Computed values

Formula; Space group; Theory; Energy of mixing ΔE_mix (reference states: La2Ru3Ni and La2Ir3Ni, both in space group R-3m) [meV/atom]
La2Ir2RuNi; C2/m, #12; N12; 4.568